First-principles data

## Th4SiGe3Se4 [C2/m]
DFT-r2SCAN results
density: 8.554 g/cm³
mean distance to the nearest neighbour: 2.972 Å
lattice constant a: 5.724 Å
lattice constant b: 17.65 Å
lattice constant c: 5.724 Å
β of the conventional cell: 90.19 °